DFT results

As(Ta) in B-tantala (Δμi = 0 for all elements, relative to the elemental phases) was studied in HSE06 hybrid DFT (remark: a hybrid suits this metal reservoir poorly; not checked against measurements), where its formation energy with Fermi level in mid gap equals 7.17 eV, its most stable charge with Fermi level in mid gap equals 0.00 e, its formation energy with Fermi level at valence band top (charge +2) equals 5.63 eV, its formation energy with Fermi level at valence band top (charge +1) equals 6.29 eV, its formation energy with Fermi level at valence band top (charge 0) equals 7.17 eV and its formation energy with Fermi level at valence band top (charge -2) equals 13.22 eV.